cubic AlNiGe (#216), +2.4% uniaxial strain along [110]
functional: SevenNet-l3i5 (machine-learned potential)
remark: without LO-TO splitting
highest phonon wavenumber at q = 0 (without LO–TO splitting): 281 cm⁻¹